First-principles data

[MS-B86bl] Zr3Ir6FeCo2 in C2/m (remark: not the ground state; doubtful: it includes the strain energy of another functional's geometry): ΔEf = -0.55 eV/atom
[rev-vdW-DF2] RbRhSe2 in R3m: ΔEf = -0.71 eV/atom
[DFT (PBEsol)] NbTiN2 in Pmc21: ΔEf = -1.44 eV/atom
[PET-OMat-S (machine-learned potential)] Na2Pb2Se3 in C2/m: ΔEf = -0.76 eV/atom
[r²SCAN+rVV10] BeAg2GeTe4 in I-42m (remark: doubtful: it includes the strain energy of another functional's geometry): ΔEf = -0.11 eV/atom
[r²SCAN+SOC] InGa2AlAs4 in I-42m: ΔEf = -0.48 eV/atom
[WC] Mn2WCo3Pt3Ni3 in P-1 (remark: doubtful: it includes the strain energy of another functional's geometry): ΔEf = -0.14 eV/atom
[DFT-LDA] Sc2SiTe in R3m: ΔEf = -0.95 eV/atom
[AM05] V2TaSn in Cmcm (remark: doubtful: it includes the strain energy of another functional's geometry): ΔEf = -0.12 eV/atom
[DFT (PBEsol)] SrRuIrSe6 in P312: ΔEf = -0.48 eV/atom
[r2SCAN meta-GGA] Hf2PdAg3 in P4mm: ΔEf = -0.24 eV/atom
[r²SCAN+D3(BJ)] Sc4YAl3N8 in R3m (remark: doubtful: it includes the strain energy of another functional's geometry): ΔEf = -1.83 eV/atom
[DFT-LDA] BeZnTe2 in I-42d (remark: doubtful: it includes the strain energy of another functional's geometry): ΔEf = -0.36 eV/atom
[DFT (PBEsol)] BaMn2Sb2O in P4/mmm: ΔEf = -0.74 eV/atom
[r2SCAN meta-GGA] InGa3Al2P2As4 in P1: ΔEf = -0.51 eV/atom
[DFT-LDA] beta-SrCN2 in R-3m (remark: doubtful: it includes the strain energy of another functional's geometry): ΔEf = -1.00 eV/atom; vs experiment: SrCN2 (phase not stated): formation enthalpy -72.5 kcal/mol (298 K)
[optB88-vdW] Zn5S2Se3 in R3m (remark: doubtful: it includes the strain energy of another functional's geometry): ΔEf = -0.79 eV/atom
[optB88-vdW] Sn2Hg3Se2Te3 in R3m (remark: doubtful: it includes the strain energy of another functional's geometry): ΔEf = -0.14 eV/atom
[PET-OMat-S (machine-learned potential)] TiCuAl2 in R3m: ΔEf = -0.20 eV/atom
[HSE06 hybrid DFT] V5Ni in P2/m: ΔEf = -0.05 eV/atom
[DFT (PBEsol)] MnCo2AgN in P4/mmm: ΔEf = -0.04 eV/atom
[r2SCAN meta-GGA] Fe2CoPt3 in P2/m: ΔEf = -0.29 eV/atom
[DFT-LDA] Na2SnCl6 in P-31m (remark: doubtful: it includes the strain energy of another functional's geometry): ΔEf = -1.47 eV/atom
[HSE06 hybrid DFT] Ca3SiO5 in P-43m (remark: doubtful: two programs disagree under PBEsol): ΔEf = -3.07 eV/atom; vs experiment: Ca3SiO5 (phase not stated): formation enthalpy -2931 kJ/mol (298 K)